Compound; Symmetry; Case; Method; Result
Ta2Ga; I4/mmm, #139; -; PBEsol; "resistivity–mean free path product in the basal plane 14.28 10⁻¹⁶ Ω m²; ρλ figure of merit for c-axis transport 9.435 10⁻¹⁶ Ω m²"
CaLa2Mg; P4mm, #99; in the CaLa2Zn lattice; PBEsol; "resistivity–mean free path product in the basal plane 13.82 10⁻¹⁶ Ω m²; ρλ figure of merit for c-axis transport 19.76 10⁻¹⁶ Ω m²"
BaZn; P4/mmm; on the lattice of BaMg; r²SCAN; "resistivity–mean free path product in the basal plane 16.96 10⁻¹⁶ Ω m²; ρλ figure of merit for c-axis transport 17.12 10⁻¹⁶ Ω m²"
MgTa2Zr; P4mm, #99; in the MgHf2Zr lattice; PBEsol; "resistivity–mean free path product in the basal plane 9.358 10⁻¹⁶ Ω m²; ρλ figure of merit for c-axis transport 30.21 10⁻¹⁶ Ω m²"
MoTa2W3; P4/mmm, #123; -; PBEsol; "resistivity–mean free path product in the basal plane 8.520 10⁻¹⁶ Ω m²; ρλ figure of merit for c-axis transport 9.496 10⁻¹⁶ Ω m²; Poisson's ratio (Voigt–Reuss–Hill average) 0.310; polycrystalline longitudinal sound velocity 5.047 km/s; vt (polycrystal) 2.647 km/s; Debye characteristic temperature from elastic data 348.5 K"
BaPdLi2; R-3m, #166; in the BaPdAg2 lattice; r²SCAN; "resistivity–mean free path product in the basal plane 22.32 10⁻¹⁶ Ω m²; ρλ figure of merit for c-axis transport 31.44 10⁻¹⁶ Ω m²"
L11 PdAg; -; -; LDA; "resistivity–mean free path product in the basal plane 7.767 10⁻¹⁶ Ω m²; ρλ figure of merit for c-axis transport 13.69 10⁻¹⁶ Ω m²"
YRuZn2; I4/mmm; -; r²SCAN; "resistivity–mean free path product in the basal plane 13.36 10⁻¹⁶ Ω m²; ρλ figure of merit for c-axis transport 16.12 10⁻¹⁶ Ω m²"
SrSnC; P4/nmm; -; PBEsol; "resistivity–mean free path product in the basal plane 30.07 10⁻¹⁶ Ω m²; ρλ figure of merit for c-axis transport 31.73 10⁻¹⁶ Ω m²; Poisson's ratio (Voigt–Reuss–Hill average) 0.217; polycrystalline longitudinal sound velocity 4.352 km/s; vt (polycrystal) 2.617 km/s; Debye characteristic temperature from elastic data 306.2 K"
Ti5Ir; P4/mmm, #123; -; PBEsol; "resistivity–mean free path product in the basal plane 6.278 10⁻¹⁶ Ω m²; ρλ figure of merit for c-axis transport 23.22 10⁻¹⁶ Ω m²; Poisson's ratio (Voigt–Reuss–Hill average) 0.308; polycrystalline longitudinal sound velocity 5.481 km/s; vt (polycrystal) 2.888 km/s; Debye characteristic temperature from elastic data 382.6 K"
scandium monoselenide (ScSe); P-6m2, #187; -; PBEsol; "resistivity–mean free path product in the basal plane 9.199 10⁻¹⁶ Ω m²; ρλ figure of merit for c-axis transport 13.24 10⁻¹⁶ Ω m²; relative energy vs. the P63/mmc polymorph 102.4 meV atom⁻¹"
SrRhP; P6_3/mmc, #194; -; PBEsol; "resistivity–mean free path product in the basal plane 6.216 10⁻¹⁶ Ω m²; Poisson's ratio (Voigt–Reuss–Hill average) 0.345; polycrystalline longitudinal sound velocity 4.807 km/s; vt (polycrystal) 2.340 km/s; Debye characteristic temperature from elastic data 284.2 K"